DFT results

| Formula | System | Method | Remark | Activation energy E_a (reference: reactants adsorbed separately) [eV] |
|---|---|---|---|---|
| reaction of adsorbed ZrBr4 with adsorbed AlI3 to adsorbed AlBrI3 and adsorbed ZrBr3 on Al-terminated D0₂₃-ZrAl3(110) | - | RPBE//rev-vdW-DF2 | further bonds break past the saddle | 1.46 |
| conversion of H2O* + O* into 2 OH* on the Rh(100) slab | - | RPBE//rev-vdW-DF2 | the saddle is mainly another motion than the bond's breaking; the top lies below the separated reactants or products | -0.02 |
| the reaction MoO2I2* + H* → MoO2I* + HI* on Mo(110) precovered with 10.7 H per nm² | 1.12 nm² cell | RPBE//rev-vdW-DF2 | it may split as it lands; the path's real top is probably higher; only an estimate, as no saddle converged | 2.46 |
| reaction of surface-bound HfBr4 with one hydrogen adatom to yield HfBr3 and HBr, both adsorbed, on the Si-terminated (210) face of HfSi (b axis shortest, a axis longest) | - | RPBE//rev-vdW-DF2 | the saddle is only one stage's, and another may be higher; DFT didn't follow the whole path | 1.90 |